DFT results

[RPBE] Ti_Ru substitution at the Σ3 (112)[1-10] STGB in CsCl-type RuAl, GB solute coverage = 1.15 atoms nm⁻² (remark: not checked against measurements): segregation energy from the same sort of site in bulk RuAl (negative if bound) (most stable site) = -0.76 eV